Simulation summary

a regular Al-Sn bond near the interface of amorphous Al2O3 on SnO(001), 0.7 Å into the SnO from interface 1, total charge 0, reaction: Al-Sn + H2 → Al-H + H-Sn; HISS + transition-state theory with a kT/h prefactor (remark: one path at one site in one model; the reactants have a lower arrangement; not checked against measurements); log10 of the zero-point-energy-corrected forward reaction frequency in Hz (s⁻¹) at 125 °C -20.4; log10 of the zero-point-energy-corrected forward reaction frequency in Hz (s⁻¹) at 400 °C -6.5
amorphous In-Ga-Zn-O (In:Ga:Zn = 5:1:6), O atom (of a hydroxyl; neighbours Zn at 2.10 Å (which has 4 O), In at 2.28 Å (5 O), In at 2.36 Å (6 O); H at 0.998 Å; 1.0 Å from the defect) at interstitial H (charge +1; as a hydroxyl; nearest metals Zn at 2.5 Å, In at 2.6 Å, In at 2.7 Å, In at 3.1 Å and Ga at 3.2 Å); DFT-r2SCAN (remark: such values missed their lab check; a learned potential made the glass); nuclear quadrupole coupling constant C_Q of ¹⁷O -3.98 MHz; electric field gradient asymmetry parameter 0.55
free-standing (001) slab of polar orthorhombic (Pca21) ZrO₂ with 6 cation layers, 1 by 2 cell, polar axis c, positive face gains 3 F⁻ and negative face has as many O swapped out for F per 53 Å² cell; r2SCAN+rVV10 (remark: not checked against measurements); average bond length d_avg of O coordinated to 4 metal atoms at the surface with positive polarization charge 2.22 Å; average Bader charge of 4-fold coordinated O on the positive polar surface -1.36 e
amorphous In-Ga-Zn-O (In:Ga:Zn = 10:1:1), O atom (bonded to 4 In; 3.70 Å from the defect) at interstitial H (charge -1; as a hydroxyl; nearest metals In at 2.4 Å, In at 2.5 Å, In at 2.6 Å, In at 2.7 Å and In at 2.9 Å); DFT-r2SCAN (remark: not checked against measurements; a learned potential made the glass; the structure isn't a minimum in HSE06; it may ionize in a larger cell; metals trap two of the electrons, and in HSE06 such forms are almost never as stable as charge +1; includes a lasting rearrangement of the glass; without the cell's charged background, about 0.2 eV higher per unit of positive charge; with the core hole its sign may differ); ΔEB(O 1s, initial state) with respect to the pristine-film O average 0.17 eV; initial-state O 1s core-level binding energy shift relative to the same atom in the defect-free structure -0.24 eV
amorphous InGaZnO4, O atom (of a hydroxyl; neighbours Zn at 1.99 Å (which has 4 O), Zn at 2.00 Å (4 O), In at 2.32 Å (4 O); H at 0.972 Å; 0.97 Å from the defect) at interstitial H (charge -1; as a hydroxyl; nearest metals Zn at 2.3 Å, Zn at 2.5 Å, Zn at 2.6 Å, In at 2.7 Å and Ga at 3.3 Å); HSE06 on r2SCAN geometries (remark: such values missed their lab check; a learned potential made the glass; it may ionize in a larger cell; metals trap two of the electrons, and in HSE06 such forms are almost never as stable as charge +1); nuclear quadrupole coupling constant C_Q of ¹⁷O -6.32 MHz; electric field gradient asymmetry parameter 0.57
O in place of one Pt atom 1.0 Å below the Si-terminated PtSi(011) surface, axes b < a < c, O relaxes off the site; rev-vdW-DF2; signed vertical distance of O above the clean slab's top atoms 0.59 Å; off-center displacement of O 1.70 Å; shortest d(O–Si) 1.71 Å; Bader charge of the oxygen atom -1.56 e; maximum host-atom displacement 0.91 Å
amorphous In-Ga-Zn oxide (In:Ga:Zn = 1:3:2), O atom (neighbours Ga at 1.87 Å (which has 5 O), Zn at 1.96 Å (4 O), In at 2.11 Å (5 O); H at 2.25 Å; 2.25 Å from the defect) at interstitial H (charge 0; as H on metal; nearest metals Zn at 1.9 Å, In at 2.2 Å, Ga at 2.2 Å, Ga at 3.1 Å and Ga at 3.3 Å); LAK on r2SCAN geometries (remark: a learned potential made the glass; the structure isn't a minimum in HSE06; this form is never the stable one in HSE06); site-projected s spin magnetisation (PAW sphere) 0.005 electrons; p contribution to the atom's net spin in its projector augmented-wave (PAW) sphere 0.166 electrons
Sr2Cu2O5 (Pbam), r2SCAN structure, axes c < a < b; r2SCAN + spin-orbit coupling (remark: it has a gap, or nearly one, in some functional, so may be no metal); ballistic conductance per unit area across the (001) plane 0.196 ×10¹⁵ S/m²; ballistic conductance per unit area across the (100) plane 0.0995 ×10¹⁵ S/m²; ballistic conductance per unit area across the (010) plane 0.0711 ×10¹⁵ S/m²; ballistic conductance per unit area across the (110) plane 0.0981 ×10¹⁵ S/m²; ballistic conductance per unit area across the (101) plane 0.177 ×10¹⁵ S/m²; ballistic conductance per unit area across the (011) plane 0.187 ×10¹⁵ S/m²
electron-attachment-induced fragmentation of vapor-phase CF₂Cl into CFCl⁻ and neutral F; PBE0-D3(BJ)//ωB97X-D3(BJ) (remark: not checked against measurements); 0 K thermochemical threshold energy 3.02 eV
amorphous In-Ga-Zn oxide (In:Ga:Zn = 2:2:1), Ga atom (bonded to 5 O at 1.86 to 2.06 Å) (the 3rd highest in coupling of 3 such), defect-free, quenched sample 5; r2SCAN with semicore states (remark: such values missed their lab check; a learned potential made the glass; the sign means little, as η is near 1); NQCC C_Q for Ga-71 -13.7 MHz
CH₃C(C)CHC(C)CH* → CH₃C(C)CHC(C)C* + H* on Ru(0001); harmonic transition-state theory on optB88-vdW//rev-vdW-DF2 (remark: the same calculation in rev-vdW-DF2 missed its lab check on barriers); log10 k_fwd (s⁻¹) at 200 °C 7.5; log10 k_fwd (s⁻¹) at 300 °C 8.5; log10 k_fwd (s⁻¹) at 400 °C 9.2; log₁₀(k_−1/s⁻¹), reverse step, per site with θ = 1 for each reacting adsorbate, T = 300 °C 8.2
gas-phase dissociative ionization e⁻ + Cu(acac)(PF3) → Cu(PF3) + acac⁺ (rearranged) + 2 e⁻, acac: acetylacetonato; r2SCAN-D4//ωB97X-D3(BJ) (remark: not checked against measurements); 0 K thermochemical threshold energy 13.03 eV
wurtzite GaN with 8.33% La on the cation sublattice, (0001) film, in-plane biaxial strain 0%, a single quasi-random Ga₄₄La₄N₄₈ configuration; DFT-r2SCAN (remark: not checked against measurements); stiffened longitudinal acoustic velocity along c 7.42 km/s
loss of neutral CO from Co(CO)₂⁻ to form Co(CO)⁻ in the gas phase; ωB97M-V//ωB97X-D3(BJ) (remark: not checked against measurements; the double hybrid and the other functionals disagree; a ground state's spin is unsure; spin-contaminated); dissociation energy D_0 1.67 eV
an O vacancy with added NH near the interface of amorphous HfO2 on amorphous In2O3, 0.0 Å into the amorphous HfO2 from interface 1; TASK (remark: one site in one model; a metastable level in HSE06; the glass itself may hold the carrier; the passivant doesn't stay bonded at the defect; its depth differs with its charge; the same calculation in HSE06 missed its lab check); (+2/+1) charge transition level above the VBM of amorphous In₂O₃ 1.15 eV
GaN (P63mc), wurtzite structure, in biaxial tension in (11-20), equal strains in the plane, free along its normal; DFT-r2SCAN; true stress averaged over the two in-plane directions at ε_biax = 0.8% 3.17 GPa; true stress averaged over the two in-plane directions at ε_biax = 2% 7.87 GPa; true stress averaged over the two in-plane directions at ε_biax = 4% 15.0 GPa; true stress averaged over the two in-plane directions at ε_biax = 6% 21.2 GPa; true stress averaged over the two in-plane directions at ε_biax = 8% 26.4 GPa; true stress averaged over the two in-plane directions at ε_biax = 10% 30.3 GPa